ThOBr (space group R-3m) by r²SCAN+rVV10 shifted to the HSE06 gap -> static index of refraction (electronic only) 2.70, high-frequency dielectric constant 7.27, n(589 nm) 2.70, birefringence in the long-wavelength limit 0.262, Δn(589 nm) 1.477, E_onset (direct absorption, α = 1/μm) 1.44 eV
sodium thallium bromide NaTlBr₂ (space group R-3m) by r²SCAN+rVV10 -> occupation n_6s per Tl atom 1.9, Tl 6s-band center vs. VBM (occupied states) -3.72 eV, occupation n_6p per Tl atom 0.8, occupation n_4p per Br atom 5.5, Br 4p-band center vs. VBM (occupied states) -1.83 eV
gallium protactinium bromide Ga₂PaBr₆ (space group R-3) by r²SCAN+rVV10 -> nearest-neighbour Pa–Br distance 2.80 angstrom, nearest-neighbour Ga–Br distance 3.14 angstrom
palladium tin boride Pd₄SnB (space group Cmc2₁) by r2SCAN -> L* (CIELAB colour) 78, a* coordinate in CIELAB color space 1, b* 8, CIELAB chroma 8
NiFeCrO₄ spinel (space group P4₁22) by r²SCAN+U -> effective density of states for holes at T = 300 K 6.2e+20 per cm³, splitting between the top valence band and the next same-spin band 0.00 eV, energy separation between the spin-up and spin-down valence-band maxima 0.73 eV
calcium iridium germanide CaIrGe₂ (space group Immm) by r2SCAN -> plasma frequency 3.29 eV, Fermi-surface rms average of v_F 3.93 ×10⁵ m/s, ρ·λ 19.8 ×10⁻¹⁶ Ω m², minimum unscreened plasma frequency 1.70 eV, largest intraband plasma frequency 4.49 eV, resistivity × MFP along the best axis 12.3 ×10⁻¹⁶ Ω m²
Sr₆IrCu intermetallic (space group C2/m) by r²SCAN+rVV10 -> ε_2 at 3 eV excluding the intraband (Drude) term 4.4, ε_2 at 5 eV excluding the intraband (Drude) term 1.9
C34H30O8 (space group P-1) by r²SCAN+rVV10 -> distance to the convex hull 224 meV per atom, cohesive energy of the solid 5.12 eV atom⁻¹, crystallographic density D_x 1.38 g/cm^3